DFT results

rhombohedral Co1 Pt1 Si4 [No. 166], Ni at the Co position, 1 in 4 / optB88-vdW (remark: doubtful: it includes the strain energy of another functional's geometry) / substitution energy E_sub 0.5 eV
Ge3Sn3N8 [C2], Sb substituting for Ge (site 1 of 2), 1 in 6 / AM05 (remark: doubtful: it includes the strain energy of another functional's geometry) / substitution energy E_sub 2.6 eV
rhombohedral Pb3 S2 Se2 Sr1 [No. 166], Ag at the Sr position, 1 in 4 / PET-OMAD-S (machine-learned potential) / substitution energy E_sub 4.2 eV
HfNiSn half-Heusler, In at the Sn position, 1 in 8 / PET-OMat-S (machine-learned potential) / substitution energy E_sub 0.9 eV
rhombohedral C1 O1 W1 Zr1 [No. 160], Nb at the Zr position, 1 in 7 / DFT-r2SCAN (remark: doubtful: it includes the strain energy of another functional's geometry) / substitution energy E_sub 1.0 eV
Cs2TeI6 [Fm-3m], Sb substituting for Te, 1 in 4 / optB88-vdW / substitution energy E_sub -0.3 eV
monoclinic N3 Sc2 Y1 [No. 12], S at the N position (site 2 of 2), 1 in 15 / MACE-MPA-0 (machine-learned potential) / substitution energy E_sub 0.2 eV
Ba2AlTaO6 [P4/mmm], Zn substituting for Al, 1 in 4 / DFT-PBE (remark: doubtful) / substitution energy E_sub 4.5 eV
ilmenite-type LiNbO3 [No. 148], H at the O position, 1 in 24 / SevenNet-0 (machine-learned potential) / substitution energy E_sub 3.4 eV
NaCl-type InTe, Br at the Te position, 1 in 16 / DFT-PBE / substitution energy E_sub -0.4 eV
monoclinic Cd1 Mg2 O4 Zn1 [No. 8], Ga at the Cd position (site 2 of 2), 1 in 4 / revPBE (remark: doubtful: it includes the strain energy of another functional's geometry) / substitution energy E_sub -0.5 eV
monoclinic Ag1 Al1 [No. 6], Si at the Al position (site 2 of 4), 1 in 16 / DFT-PBEsol / substitution energy E_sub 0.5 eV